{"formula": "Ni₂AuSn₄", "sg": "R3̄m", "case": "zinc replacing gold, substitution level 1/4", "xc": "PBEsol", "remark": "doubtful", "energy of substitution [eV]": 0.44}
{"formula": "Nb₁₂Ga₆B₅C", "sg": "P3̄1m", "xc": "BEEF-vdW", "electronic DOS in a window of about ±0.4 eV centered on the Fermi energy [states/eV per atom]": 0.336}
{"formula": "MoIr₄Cu₃Al₄", "sg": "C2", "xc": "HSE06", "electronic DOS in a window of about ±0.4 eV centered on the Fermi energy [states/eV per atom]": 0.341}
{"formula": "Zn₂SiO₄-V", "case": "indium replacing silicon, substitution level 1/4", "xc": "PBEsol", "remark": "doubtful", "total spin moment m_s of the cell [μ_B]": 0.500, "maximum site-projected spin moment [μ_B]": 0.091}
{"formula": "Fe3Co", "sg": "P4/nmm", "case": "(100) surface, 5.6 Å film", "xc": "r²SCAN", "E_surf [J m-2]": 2.75}
{"formula": "CoV(110) slab", "sg": "Pm3̄m", "case": "6.1 Å thin film", "xc": "optB88-vdW", "remark": "doubtful: it includes the strain energy of another functional's geometry", "E_surf [J m-2]": 2.53}
{"formula": "AgCuIn₄", "sg": "Cccm", "case": "neutral indium vacancy (site 1 of 2), 36-atom simulation cell", "xc": "r²SCAN", "average outward displacement of the defect's nearest neighbors [Å]": -0.045, "largest atomic shift in the host crystal [Å]": 0.218}
{"formula": "Pt₂SSe₂Te", "sg": "P2₁", "case": "sheet, N = 3 layers", "xc": "rVV10", "reciprocal of the direction-averaged inverse hole effective mass [m₀]": 0.900}
{"formula": "SrSn₂Se₃(010) slab", "sg": "Pmc2₁", "case": "11.0 Å thin film", "xc": "MS1", "remark": "doubtful: it includes the strain energy of another functional's geometry", "E_surf [J m-2]": 0.29}
{"formula": "LaVO3", "sg": "Pnma", "case": "As substituting for O (5-fold site), 1 in 24", "xc": "r²SCAN", "remark": "not the ground state", "energy of substitution [eV]": 7.12}
{"formula": "Cs₂GeF₂Br₂Cl₂", "sg": "Fmmm", "xc": "PET-MAD-S 1.6 (machine-learned potential)", "remark": "doubtful: the cell and its end members may not have kept one structure", "excess enthalpy over a mechanical mixture of I4/mmm Cs₂GeF₂Cl₄ and I4/mmm Cs₂GeF₂Br₄ [meV per atom]": 0.573}
{"formula": "MoReSn₂S₈", "sg": "P1", "case": "antimony replacing tin (site 1 of 2), substitution level 1/6", "xc": "rVV10", "energy of substitution [eV]": 0.52}
{"formula": "Y₄SiGeS₂", "sg": "I4̄m2", "xc": "PBEsol", "electronic DOS in a window of about ±0.2 eV centered on the Fermi energy [states/eV per atom]": 0.234, "polycrystalline shear modulus in the Voigt-Reuss-Hill approximation [GPa]": 52.50, "E_VRH [GPa]": 129.9, "C11 [GPa]": 202.9, "C12 [GPa]": 23.95, "C13 [GPa]": 22.05}
{"formula": "Ga₂AlBAs₄(010) slab", "sg": "Cm", "case": "3.8 Å thin film", "xc": "optPBE-vdW", "VBM depth below vacuum [eV]": 5.52}
{"formula": "CoAuSn4", "sg": "P4/mmm", "case": "(101) surface, 3.7 Å film", "xc": "HSE06", "vacuum work function [eV]": 4.25}
{"formula": "Ga₃BNAs₃(010) slab", "sg": "Cm", "case": "7.3 Å thin film", "xc": "HSE06", "calculated direct band gap [eV]": 1.749}
{"formula": "AlZrTaO₆(100) slab", "sg": "P4₂nm", "case": "9.3 Å thin film", "xc": "LDA", "electron affinity (EA) [eV]": 4.88}
{"formula": "Sr₂MgS₃(101̄0) slab", "sg": "P3̄m1", "case": "7.0 Å thin film", "xc": "PBEsol", "E_surf [J m-2]": 0.84}
{"formula": "orthorhombic LaTaO₄", "case": "palladium replacing tantalum, doped with 12.5% palladium", "xc": "HSE06", "remark": "doubtful: the cells may be in different spin or electronic states, so their differences needn't come from the stated change", "calculated width of the largest electronic gap close to E_F [eV]": 2.048, "calculated HOMO-LUMO gap [eV]": 2.048, "maximum site-projected spin moment [μ_B]": 0.731}
{"formula": "Sb6SeTe8", "sg": "C2/m", "xc": "r2SCAN+D3(BJ)", "remark": "doubtful: the gap is so narrow that the bands may be inverted", "reciprocal of the direction-averaged inverse hole effective mass [m₀]": 0.087}
{"formula": "Zn₄SSe₃(010) slab", "sg": "Cm", "case": "7.9 Å thin film", "xc": "r²SCAN", "E_surf [J m-2]": 0.43}
{"formula": "Co₁₂Cu₃Pd", "sg": "P6̄m2", "xc": "r²SCAN", "magnetic moment [μB per atom]": 1.38}
{"formula": "TiVWMn", "sg": "F-43m", "case": "(110) surface, 8.5 Å film", "xc": "r²SCAN", "calculated bandgap [eV]": 0.00}
{"formula": "TiTa6W5", "sg": "Immm", "xc": "PBEsol", "bulk modulus K [GPa]": 242}